Simulation summary

Q: What does PET-OMat-S (machine-learned potential) give for Lu4ZrAg5 in P4/mmm (remark: without LO-TO splitting)?
A: The ω_max(Γ) is 136 cm^-1.

Task: estimate the LDA result for CrBr2 in Cmc21 (remark: not the ground state).
Answer: highest spin magnetic moment among all atomic sites 3.478 μB

Q: What does PET-MAD-S 1.6+D3(BJ) (machine-learned potential) give for YLuCl2Br4 in C2 (+1.5% equibiaxial strain in (001))?
A: The elastic strain energy is 1.751 meV/atom and the ⟨σ∥⟩ (tension positive) is 0.556 GPa.

Q: What does PBEsol give for Au2Ag2Ga in Cmcm?
A: The N(E) within ~0.2 eV of EF is 0.264 states/eV per atom and the relative energy vs. the C2/c polymorph is 36.17 meV/atom.